ωB97X-D3(BJ) gives the encounter complex of CoCl2 and CH4 en route to the oxidative-addition product CoH(CH3)Cl2 in the gas phase (multiplicity = 4) a d(C–H) for the bond broken by the reaction of 1.11 Å, a Mayer bond order of the C–H bond broken in the reaction of 0.93, a distance between the Co and C atoms that become bonded in the reaction of 2.63 Å, a MBO(Co–C) for the bond formed during the reaction of 0.17, a distance between the Co and H atoms that become bonded in the reaction of 2.24 Å and a MBO(Co–H) for the bond formed during the reaction of 0.07.